Simulation summary

- OH/H-terminated Si(100)-(2×1) (one of each per dimer, all OH on the same side of the dimer row), C atom (in C2H4O2; bonded to 3 H and C) of reacted acetic acid (inserted into a surface Si-Si bond), surface coverage 0.85 nm⁻²: PBEsol ΔSCF on r2SCAN+rVV10 geometries (remark: not checked against measurements; other products may be lower) core-level C 1s binding-energy shift (relative to C bonded to 3 H and C in gaseous AcOH) -1.99 eV
- the reaction Al(C2H5)3F* → Al(C2H5)2F* + C2H5* on Al/Rh-terminated RhAl(110): harmonic transition-state theory on r2SCAN+rVV10//rev-vdW-DF2 (remark: the same calculation in rev-vdW-DF2 missed its lab check on barriers) log10 of the backward rate constant in s⁻¹ (300 °C, per site at unit coverages) 8.1